When the (01-12) surface of Ni3Ir2 (R-3m) is calculated with DFT (r2SCAN), the specific surface energy is 2.4 J/m².

When Ba2Bi2O2Te3 (C2/m) is calculated with r²SCAN+rVV10, Reuss's bound at 300 K, the r2SCAN Reuss-averaged bulk modulus at 300 K is 32.5 GPa.

We ran DFT (r2SCAN) on Ca2PbSnTe4 (R-3m, No. 166) and found that its theoretical density is 5.69 g/cm³, its E_compound − E_competing phases is 37 meV atom⁻¹ and its cohesive energy is 3.53 eV per atom.

We ran r²SCAN+rVV10 on a (01-18)-oriented surface of BaCaNI (R-3m, No. 166) and found that its specific surface energy is 0.4 J/m².

We ran isotropic Eliashberg theory in r²SCAN on ZrTi3N4 (R-3m, No. 166) and found that its isotropic Eliashberg Tc (r2SCAN) is 12.2 K.

We ran MS2 on Sr3Au8 (Immm) and found that its mean atomic volume is 24 Å³ per atom.

When hexagonal CsNiF3 (P63/mmc) is calculated with r²SCAN+U, the theoretical density is 4.69 g/cm³ and the E_compound − E_competing phases is 8 meV atom⁻¹.

When CaHfGeO5 (C2/c, No. 15) is calculated with hybrid DFT (HSE06), the calculated bandgap energy is 5.6 eV.